r²SCAN+rVV10 run on SiHBr [#62] finished: total magnetic moment per atom = 0.00 Bohr magnetons per atom
r²SCAN+rVV10 run on La3ScBi2Sb3 [P63/mcm] finished: mean atomic volume = 29.3 Å³/atom